{"formula": "orthorhombic BeSiN2", "case": "oxygen substitutional on nitrogen, site 4a at 0.08 0.13 0.38", "xc": "r2SCAN with HSE06 band edges", "zero-phonon line energy E_ZPL for capture of a hole by the defect with charge -1 [eV]": 4.89, "E_rel (h⁺ capture at q = -1) [eV]": 1.86, "mean phonon energy Eph for capture of a hole by the -1 charge state [meV]": 74, "lower bound to the Huang-Rhys S factor for hole capture at a centre in charge state -1": 25.1, "classical barrier ΔEb for non-radiative hole capture in the -1 charge state [eV]": 1.24, "emission maximum assuming radiative hole capture by a center of charge -1 [eV]": 3.03}
{"formula": "Al0.633Mn0.367Sb", "sg": "F-43m", "case": "random alloy", "xc": "r2SCAN+rVV10", "average magnitude of the local Mn spin moment (atomic spheres) [μ_B]": 4.09, "average magnitude of the local Sb spin moment (atomic spheres) [μ_B]": 0.10}
{"formula": "Mg0.75Mn0.25Se", "sg": "F-43m", "case": "random alloy", "xc": "r2SCAN+rVV10", "average magnitude of the local Mn spin moment (atomic spheres) [μ_B]": 4.29}
{"formula": "Pd2Ca2Si", "sg": "No. 43", "case": "(100) facet, outermost layer half a layer of Si, subsurface Ca", "xc": "r²SCAN", "surface relaxation Δz of the outer Si atoms (relative to the slab center, outward positive) [angstrom]": -0.42}
{"formula": "InP0.489As0.511", "sg": "F-43m", "case": "random alloy", "xc": "r2SCAN+rVV10", "mean first-shell distance R for In–P pairs [angstrom]": 2.56, "mean first-shell distance R for In–As pairs [angstrom]": 2.62}
{"formula": "TiScSbO6", "sg": "No. 163", "case": "titanium antisite on the scandium site", "xc": "r2SCAN with HSE06 band edges", "PL band width W(300 K) for hole capture by the 0 state [eV]": 0.59}
{"formula": "LaBi", "sg": "Fm-3m", "case": "(110) surface, ending in half a plane of LaBi over LaBi", "xc": "r2SCAN+rVV10", "surface relaxation Δz of the outer La atoms (relative to the slab center, outward positive) [angstrom]": -0.24, "surface relaxation Δz of the outer Bi atoms (relative to the slab center, outward positive) [angstrom]": -0.03}
{"formula": "BN", "sg": "F-43m", "case": "Hf migration by the vacancy mechanism, zinc-blende, on B's site, paired with a vacancy of B, charge -2", "xc": "r²SCAN", "energy barrier for three-dimensional migration [eV]": 5.15}